First-principles data

* Hf-Cr-Al compound HfCr₂Al₅ (space group I4/mmm, tetragonal): r2SCAN intraband plasma frequency 3.07 eV, root-mean-square Fermi velocity 3.64 ×10⁵ m/s, ρ0λ product 21.3 ×10⁻¹⁶ Ω m², smallest intraband plasma frequency 2.37 eV, largest principal plasma frequency 3.37 eV, ρ × λ (best axis) 18.8 ×10⁻¹⁶ Ω m²
* La3PdSn3 (space group C2/m): r2SCAN intraband plasma frequency 1.46 eV, root-mean-square Fermi velocity 1.92 ×10⁵ m/s, ρ0λ product 52.9 ×10⁻¹⁶ Ω m², smallest intraband plasma frequency 1.13 eV, largest principal plasma frequency 1.74 eV, ρ × λ (best axis) 36.7 ×10⁻¹⁶ Ω m²
* La₉Sb₅O₅ (space group P4/n, tetragonal): r2SCAN+rVV10 intraband plasma frequency 2.01 eV, root-mean-square Fermi velocity 3.55 ×10⁵ m/s, ρ0λ product 46.6 ×10⁻¹⁶ Ω m², smallest intraband plasma frequency 1.20 eV, largest principal plasma frequency 2.31 eV, ρ × λ (best axis) 36.7 ×10⁻¹⁶ Ω m²
* titanium tin niobium oxide (TiSnNbO₆) (space group P3̄1c, trigonal): r2SCAN+U intraband plasma frequency 2.65 eV, root-mean-square Fermi velocity 3.89 ×10⁵ m/s, ρ0λ product 27.8 ×10⁻¹⁶ Ω m², smallest intraband plasma frequency 2.45 eV, largest principal plasma frequency 2.75 eV, ρ × λ (best axis) 25.0 ×10⁻¹⁶ Ω m²
* Dy3AlC (space group Pm-3m): r2SCAN intraband plasma frequency 0.72 eV, root-mean-square Fermi velocity 2.03 ×10⁵ m/s, ρ0λ product 218 ×10⁻¹⁶ Ω m²
* Nb-Pt-Cu compound NbPt₆Cu₅ (space group Cmmm, orthorhombic): r2SCAN intraband plasma frequency 4.65 eV, root-mean-square Fermi velocity 5.75 ×10⁵ m/s, ρ0λ product 14.1 ×10⁻¹⁶ Ω m², smallest intraband plasma frequency 4.41 eV, largest principal plasma frequency 4.93 eV, ρ × λ (best axis) 13.0 ×10⁻¹⁶ Ω m²
* lanthanum cobalt palladium phosphide (La₂Co₂PdP₄) (space group P4̄m2, tetragonal): r2SCAN intraband plasma frequency 2.57 eV, root-mean-square Fermi velocity 3.62 ×10⁵ m/s, ρ0λ product 28.4 ×10⁻¹⁶ Ω m², smallest intraband plasma frequency 1.17 eV, largest principal plasma frequency 3.04 eV, ρ × λ (best axis) 20.8 ×10⁻¹⁶ Ω m²
* Zr-Ti compound Zr₃Ti₂ (space group C2/c, monoclinic): r2SCAN intraband plasma frequency 2.44 eV, root-mean-square Fermi velocity 2.38 ×10⁵ m/s, ρ0λ product 21.8 ×10⁻¹⁶ Ω m², smallest intraband plasma frequency 2.28 eV, largest principal plasma frequency 2.68 eV, ρ × λ (best axis) 18.2 ×10⁻¹⁶ Ω m²